Computed values

Mo [Im$\bar{3}$m], Cu_Mo-N_i pair, 108-site supercell, 2.49 Å apart, sharing 2 host neighbours, N beside 5 Mo by r2SCAN meta-GGA -> change in the relaxation volume on pairing 1.0 Å³, largest displacement of a host atom 0.33 Å, Bader charge of Cu -0.26 e, shortest Cu-Mo distance 2.67 Å, displacement of Cu off the lattice site 0.10 Å, Bader charge of N -1.45 e
Rh [Fm$\bar{3}$m], defect pair of interstitial oxygen and off-center fluorine substituting for rhodium, 108-site supercell, 2.81 Å apart, sharing no host neighbours, F beside 3 Rh, O beside 4 Rh by r2SCAN meta-GGA -> change in the relaxation volume on pairing 0.1 Å³, largest displacement of a host atom 0.29 Å, Bader charge of F -0.69 e, shortest F-Rh distance 2.26 Å, displacement of F off the lattice site 0.60 Å, Bader charge of O -0.86 e
Co [Fm$\bar{3}$m], Ti_Co-C_i pair, 108-site supercell, 3.05 Å apart, sharing 3 host neighbours, C beside 6 Co by r2SCAN meta-GGA -> change in the relaxation volume on pairing -0.2 Å³, largest displacement of a host atom 0.11 Å, Bader charge of Ti 1.34 e, shortest Ti-Co distance 2.53 Å, displacement of Ti off the lattice site 0.02 Å, Bader charge of C -0.96 e
RuAl [Pm$\bar{3}$m], Cu_Ru-N_i pair, CsCl type structure, 108-site supercell, 4.69 Å apart, sharing 1 host neighbour, N beside 2 Al and 4 Ru by r2SCAN meta-GGA -> change in the relaxation volume on pairing 0.0 Å³, largest displacement of a host atom 0.33 Å, Bader charge of Cu -0.70 e, shortest Cu-Al distance 2.63 Å, displacement of Cu off the lattice site 0.02 Å, Bader charge of N -1.69 e
Cu [Fm$\bar{3}$m], pair of substitutional Zr and S atoms on the Cu sublattice, 108-site supercell, 4.57 Å apart, on lattice sites 4.37 Å apart, sharing 2 host neighbours by r2SCAN meta-GGA -> change in the relaxation volume on pairing 0.4 Å³, largest displacement of a host atom 0.12 Å, Bader charge of Zr 1.51 e, shortest Zr-Cu distance 2.62 Å, displacement of Zr off the lattice site 0.03 Å, Bader charge of S -0.75 e